Calculated properties

Within PET-OMat-S (machine-learned potential), Ag2AuSn in P3m1 (remark: without LO-TO splitting) is found to have a highest Γ-point phonon frequency of 148 cm⁻¹.